{"compound": "Al2PN", "space_group": "P-4m2", "method": "PBE", "remark": "doubtful: it includes the strain energy of another functional's geometry", "mixing enthalpy with respect to F-43m AlN and F-43m AlP [meV per atom]": 281.9}